Simulation summary

Task: estimate the HSE06 result for O on N's site in Si2N2O [Cmc21] (in its lowest form at each charge) (remark: not checked against measurements).
Answer: relaxation volume in charge state +1 with the Fermi level at the valence band maximum -4.8 Å3, trace of the relaxation volume tensor for q = +1, E_F at the CBM 4.5 Å3, sensitivity of the defect formation energy to biaxial tensile strain in the (001) plane, charge state +1, electron chemical potential at the VBM 67 meV/% and dE_f/dε (uniaxial stress ∥ [100], tensile ε > 0, q = +1, E_F = E_VBM) 28 meV/%

Task: estimate the r2SCAN result for diffusion of interstitial H in Ti [P6_3/mmc] (rate-limiting transition state for 3D diffusion, H adjacent to 3 Ti) (remark: rough, from a coarse k-mesh).
Answer: relaxation volume 4.6 Å3

Task: estimate the r2SCAN result for the point defect B(i) in Cu [Fm-3m].
Answer: defect relaxation volume (216-site supercell) 10.3 Å3, separation between the defect atom and its nearest Cu neighbour 1.94 Å and Bader charge of the B defect atom -0.25 e

Task: estimate the r2SCAN result for the point defect C(Si) in quartz (SiO2) [P3_221] (lowest-energy configuration for each charge state) (remark: not checked against measurements).
Answer: Ω_rel at q = 0 -28.1 Å3, slope of the defect formation energy versus biaxial strain in the (001) plane (tensile positive) for charge state 0 111 meV/%, rate of change of the formation energy with uniaxial-stress tensile strain along [100], q = 0, lowest value over orientations 12 meV/% and strain derivative of the defect formation energy for uniaxial stress along [100] (tensile strain positive), charge state 0, maximum over defect orientations 63 meV/%

Q: What does r2SCAN give for the F(O)–Mg(Ga) center in monoclinic Ga2O3 (lowest-energy configuration for each charge state) (remark: not checked against measurements)?
A: The Ω_rel at q = 0 is 3.3 Å3, the slope of the defect formation energy versus biaxial strain in the (001) plane (tensile positive) for charge state 0 is -58 meV/% and the formation energy change per unit tensile strain under [100] uniaxial stress, defect charge 0 is -11 meV/%.

Q: What does DD-r2SCAN give for the point defect Au(Hf) in monoclinic HfO2 (lowest-energy configuration for each charge state) (remark: not checked against measurements)?
A: The relaxation volume in charge state -1 with the Fermi level at the valence band maximum is 4.3 Å3, the trace of the relaxation volume tensor for q = -1, E_F at the CBM is 3.0 Å3, the sensitivity of the defect formation energy to biaxial tensile strain in the (001) plane, charge state -1, electron chemical potential at the VBM is -150 meV/% and the dE_f/dε (uniaxial stress ∥ [100], tensile ε > 0, q = -1, E_F = E_VBM) is -29 meV/%.

Task: estimate the r2SCAN result for the point defect Li(Ga) in GaN (lowest-energy configuration for each charge state) (remark: not checked against measurements).
Answer: relaxation volume in charge state -2 with the Fermi level at the valence band maximum 1.3 Å3, trace of the relaxation volume tensor for q = -2, E_F at the CBM -10.1 Å3, sensitivity of the defect formation energy to biaxial tensile strain in the (001) plane, charge state -2, electron chemical potential at the VBM 22 meV/% and dE_f/dε (uniaxial stress ∥ [100], tensile ε > 0, q = -2, E_F = E_VBM) 8 meV/%

Q: What does RPBE give for Ti on Mo's site in alpha-MoSi2 [I4/mmm] (remark: not checked against measurements)?
A: The relaxation volume is 1.5 Å3, the dE_f/dε for biaxial strain in the (001) plane, tension positive is 18 meV/% and the strain derivative of the defect formation energy under uniaxial tension along [100] is 7 meV/%.

Task: estimate the DD-r2SCAN result for W on Hf's site next to a vacancy of Hf in HfZrO4 [Pc] (an ordered alloy, in its lowest form at each charge) (remark: not checked against measurements).
Answer: relaxation volume in charge state -3 with the Fermi level at the valence band maximum 5.7 Å3 and trace of the relaxation volume tensor for q = -3, E_F at the CBM -0.8 Å3

Task: estimate the HSE06 result for the point defect F(C) in 3C-SiC [F-43m] (lowest-energy configuration for each charge state) (remark: not checked against measurements).
Answer: relaxation volume in charge state +1 with the Fermi level at the valence band maximum 4.3 Å3, trace of the relaxation volume tensor for q = +1, E_F at the CBM 3.8 Å3, min. slope of formation energy vs. (001) biaxial tensile strain across orientational variants of the defect, q = +1, E_F = VBM -171 meV/%, biaxial strain coefficient of the defect formation energy ((001) plane, tensile positive), highest value over all orientations, charge state +1, Fermi energy at the valence-band edge 97 meV/%, minimum ∂E_form/∂ε over orientations, uniaxial tension along [110] with lateral relaxation, charge state +1, Fermi level at E_v -90 meV/% and upper limit over orientations of the formation energy vs. tensile strain slope, uniaxial stress along [110], charge +1, Fermi energy at the valence band edge 103 meV/%

Q: What does r2SCAN give for diffusion of interstitial O in RhSi [Pnma] (at the top of the highest barrier on the 3D diffusion pathway, 2 Si and 2 Rh neighboring O) (remark: rough, from a coarse k-mesh)?
A: The relaxation volume is 9.8 Å3.

Q: What does DD-r2SCAN give for the As(Si)–Si(i) center in Si (lowest-energy configuration for each charge state)?
A: The relaxation volume in charge state +1 with the Fermi level at the valence band maximum is 17.2 Å3, the trace of the relaxation volume tensor for q = +1, E_F at the CBM is 14.5 Å3, the min. slope of formation energy vs. (001) biaxial tensile strain across orientational variants of the defect, q = +1, E_F = VBM is -170 meV/%, the biaxial strain coefficient of the defect formation energy ((001) plane, tensile positive), highest value over all orientations, charge state +1, Fermi energy at the valence-band edge is -117 meV/%, the minimum ∂E_form/∂ε over orientations, uniaxial tension along [110] with lateral relaxation, charge state +1, Fermi level at E_v is -145 meV/% and the upper limit over orientations of the formation energy vs. tensile strain slope, uniaxial stress along [110], charge +1, Fermi energy at the valence band edge is -14 meV/%.